formula, symmetry, case, theory, remark, (0/-) CTL above the VBM [eV], (-/2-) CTL above the VBM [eV]
ordered Ga₀.₁₂₅Al₀.₈₇₅N, #8, "tungsten interstitial defect (Wᵢ), atomically ordered alloy", G0W0 from r²SCAN + r²SCAN relaxation energies, "a lower state may be missing; spin-orbit coupling matters here, and is left out; less sure for a partly filled d or f shell; a charge may not be stable; the host's gap may be too narrow; not converged with the cell's size; not checked against measurements", 5.50, 5.51